Simulation summary

## non-crystalline In–Ga–Zn oxide with [In]:[Ga]:[Zn] = 2:3:1, Zn atom (bonded to 4 O; 3.18 Å from the defect) at interstitial H (charge -1; as H on metal; nearest metals In at 2.0 Å, In at 2.0 Å, Ga at 2.6 Å, Zn at 3.2 Å and In at 3.3 Å)
LAK on r2SCAN geometries results
remark: such values missed their lab check; a learned potential made the glass; usually not the lowest form at this charge
⁶⁷Zn quadrupolar coupling constant C_Q: -21.8 MHz

## amorphous Ga-Zn oxide (Ga:Zn = 1:5), Zn atom (bonded to 5 O; to 4 O without the defect; 2.73 Å from the defect) at interstitial H (charge -1; as a hydroxyl; nearest metals Zn at 2.4 Å, Zn at 2.6 Å, Zn at 2.7 Å, Zn at 2.7 Å and Zn at 2.7 Å)
LAK on r2SCAN geometries results
remark: such values missed their lab check; a learned potential made the glass; metals trap two of the electrons, and in HSE06 such forms are almost never as stable as charge +1; includes a lasting rearrangement of the glass
⁶⁷Zn quadrupolar coupling constant C_Q: -11.2 MHz

## non-crystalline In–Ga–Zn oxide with [In]:[Ga]:[Zn] = 2:1:3, Zn atom (bonded to 5 O; 2.56 Å from the defect) at interstitial H (charge -1; as H on metal; nearest metals Zn at 1.7 Å, Zn at 1.7 Å, Zn at 2.6 Å, Zn at 2.7 Å and Zn at 3.0 Å)
HSE06 on r2SCAN geometries results
remark: such values missed their lab check; a learned potential made the glass; usually not the lowest form at this charge; includes a lasting rearrangement of the glass
⁶⁷Zn quadrupolar coupling constant C_Q: 13.1 MHz

## non-crystalline In–Ga–Zn oxide with [In]:[Ga]:[Zn] = 1:1:4, Zn atom (bonded to 4 O at 1.97 to 2.09 Å), defect-free, quenched sample 6
LAK on r2SCAN geometries results
remark: such values missed their lab check; a learned potential made the glass
⁶⁷Zn quadrupolar coupling constant C_Q: 15.3 MHz